Zn3SeTe2 (P-4m2) was studied in r2SCANh, where its calculated direct band gap equals 2.082 eV.
Within MGGAC, Rb3SbTe3 (R3m) is found to have a calculated direct band gap of 1.715 eV.
Within LC-ωPBE, MgHg5Se4Te2 (P3m1) (-2% biaxial strain in the (0001) plane) is found to have a calculated direct band gap of 4.093 eV, an E_strain of 7.661 meV atom⁻¹ and a mean in-plane normal stress in the tension-positive convention of -2.091 GPa.
Se3Te2Zn5 (Imm2, #44) was studied in WC, where its calculated direct band gap equals 0.879 eV.
CsN4RbV2 (F-43m, #216) was studied in DFT (PBEsol), where its calculated direct band gap equals 0.590 eV.
Cd4MgS4Te (I-4m2, #119) was studied in HSE06 hybrid DFT, where its calculated direct band gap equals 1.620 eV.
HgMgS2 (R-3m, #166) (biaxial ε_∥ = +0.5%, (0001) plane) was studied in HSE06 hybrid DFT, where its calculated direct band gap equals 3.084 eV.
Within r2SCAN meta-GGA, wurtsalt ZnZrN2 (P3m1) (+3% biaxial strain in the (0001) plane, other dimensions held) is found to have a calculated direct band gap of 2.795 eV.
Within rev-vdW-DF2, As2B3GaN2 (Imm2, #44) (at the lattice parameters of GaB3N2P2) (remark: doubtful: the gap is so narrow that the bands may be crossed or inverted) is found to have a calculated direct band gap of 0.809 eV.
AlBInP3 (Pmn2_1, #31) was studied in HSE06 hybrid DFT, where its calculated direct band gap equals 1.224 eV.
O2S2Sb4SeTe (Cm, #8) (-2% [010] uniaxial strain) was studied in r2SCAN+D3(BJ), where its calculated direct band gap equals 0.845 eV.
I5Rb2STa (I4mm, #107) was studied in RS-DDH, where its calculated direct band gap equals 2.576 eV.
Within DD-RSH-CAM, Na6S2Se (I4/mmm, #139) is found to have a calculated direct band gap of 4.328 eV.
AlGaS2Se (Cm, #8) was studied in HSE06 hybrid DFT, where its calculated direct band gap equals 3.132 eV.
Within HSE06 hybrid DFT, NaAlS2 (I-42d) is found to have a calculated direct band gap of 4.768 eV.
B2MgO6Si (R-3, #148) was studied in HSE06 hybrid DFT, where its calculated direct band gap equals 8.035 eV.
Within HSE06 hybrid DFT, SnPb3Se2Te2 (R3m) is found to have a calculated direct band gap of 0.676 eV.
AgGaO8Se2 (C2/m, #12) was studied in HSEsol, where its calculated direct band gap equals 3.293 eV.
Within MS2, Al2O5Zr (Cmcm, #63) (biaxial ε_∥ = -0.5%, (001) plane) is found to have a calculated direct band gap of 5.339 eV.
In8P7As (P3m1) was studied in optB86b-vdW, where its calculated direct band gap equals 0.285 eV.
Within HSE06 hybrid DFT, AlO2SSb (P4mm, #99) is found to have a calculated direct band gap of 3.337 eV and a hole conductivity effective mass (directional harmonic mean) of 0.450 mₑ.
Y2C3N6 (C2/m) (-1.5% biaxial strain in the (001) plane) was studied in HISS, where its calculated direct band gap equals 4.309 eV, its E_strain equals 3.273 meV atom⁻¹ and its mean in-plane normal stress in the tension-positive convention equals -2.843 GPa.
Cd5S4Se (I-4) was studied in BLYP, where its calculated direct band gap equals 0.939 eV.
Ag3NaSe4Sn (P-43m, #215) was studied in GW (G0W0 from HSE06), where its calculated direct band gap equals 1.687 eV.